| Compound | System | Theory | Remark | Result |
|---|---|---|---|---|
| adsorbed CH2N on Sc–Si-terminated ScSi(010) (lattice constants ordered c < a < b) | - | rev-vdW-DF2 | - | shortest bond from adsorbate C to surface Sc 2.53 Å; shortest bond from adsorbate H to surface Sc 2.21 Å; shortest bond from adsorbate N to surface Sc 2.17 Å; longest C-H bond length within the adsorbate 1.15 Å; C-N bond length within the adsorbate 1.26 Å |
| Sc(MeCp)3 adsorbed on Al/Sc-terminated Al3Sc(111) precovered with 6.9 H per nm² | cell cross-section 2.03 nm^2 | rev-vdW-DF2 | the surface itself rearranges; the search may have missed a lower arrangement of the layer | shortest bond from adsorbate C to surface Sc 2.46 Å; longest Sc-C bond length within the adsorbate 2.53 Å; longest C-C bond length within the adsorbate 1.50 Å |